Simulation summary

[DFT (r2SCAN)] Zr5TaRu8Ga2 [P2/m, monoclinic], (100) in-plane biaxial strain of +2.4%: maximum distance from Ta to its first-shell neighbors = 2.776 Å, ε_⊥ (normal to the (100) plane) = -2.074 %
[HSE06+D3] In7GaTe3Se5 [P3m1], at 1.5 GPa: cell volume per atom = 29.8 A^3/atom